gaseous Ge(NH2)⁻, triplet, anion of: amidogermanium by B2GP-PLYP-D3(BJ)//ωB97X-D3(BJ) (remark: the singlet is spin-contaminated, so the true gap is probably about twice this) -> electronic energy of the singlet relative to the triplet 0.17 eV
gaseous NiCl⁻, triplet, anion of: nickel monochloride by ωB97M-V//ωB97X-D3(BJ) (remark: the singlet is spin-contaminated, so the true gap is probably about twice this; a ground state's spin is unsure) -> electronic energy of the singlet relative to the triplet 0.18 eV
gaseous ReO(NH2), name: amidooxorhenium by ωB97M-V//ωB97X-D3(BJ) (remark: the singlet is spin-contaminated, so the true gap is probably about twice this) -> electronic energy of the singlet relative to the triplet 0.33 eV
gaseous MoBr4, name: molybdenum tetrabromide by PBE0-D3(BJ)//ωB97X-D3(BJ) (remark: the singlet is spin-contaminated, so the true gap is probably about twice this) -> electronic energy of the singlet relative to the triplet 0.35 eV
gaseous MoCl4(NH2)⁻, triplet, anion of: amidotetrachloromolybdenum by PBE0-D3(BJ)//ωB97X-D3(BJ) (remark: the singlet is spin-contaminated, so the true gap is probably about twice this) -> electronic energy of the singlet relative to the triplet 0.36 eV
gaseous MoH5⁺, triplet, rearranged, cation of: molybdenum pentahydride by PBE0-D3(BJ)//ωB97X-D3(BJ) (remark: the singlet is spin-contaminated, so the true gap is probably about twice this) -> electronic energy of the singlet relative to the triplet 0.41 eV
gaseous Si(vinyl)⁻, triplet, anion of: vinylsilicon by PBE0-D3(BJ)//ωB97X-D3(BJ) (remark: the singlet is spin-contaminated, so the true gap is probably about twice this) -> electronic energy of the singlet relative to the triplet 0.19 eV
gaseous RhClBr⁻, triplet, anion of: bromochlororhodium by r2SCAN-D4//ωB97X-D3(BJ) (remark: the singlet is spin-contaminated, so the true gap is probably about twice this) -> electronic energy of the singlet relative to the triplet 0.52 eV
gaseous WS2, name: tungsten disulfide by r2SCAN-D4//ωB97X-D3(BJ) (remark: the singlet is spin-contaminated, so the true gap may differ much; a ground state's spin is unsure) -> electronic energy of the singlet relative to the triplet 0.11 eV
gaseous BiI2⁻, triplet, anion of: bismuth diiodide by PBE0-D3(BJ)//ωB97X-D3(BJ) -> electronic energy of the singlet relative to the triplet 0.26 eV
gaseous ZrI⁺, triplet, cation of: zirconium monoiodide by PBE0-D3(BJ)//ωB97X-D3(BJ) (remark: the singlet is spin-contaminated, so the true gap is probably about twice this) -> electronic energy of the singlet relative to the triplet 0.21 eV
gaseous BiF2⁻, triplet, anion of: bismuth difluoride by PBE0-D3(BJ)//ωB97X-D3(BJ) (remark: a ground state's spin is unsure) -> electronic energy of the singlet relative to the triplet 0.07 eV